Calculated properties

With r2SCAN+rVV10, we obtain for HgCd2SeS2 (space group Imm2) a density of 5.99 g/cm³, an energy above competing phases of 31 meV/atom and a cohesive energy of 2.62 eV/atom.
Calculations on Ti2TaInC2 (space group P63/mmc) with r²SCAN yield a net moment of 0.0 μB per atom.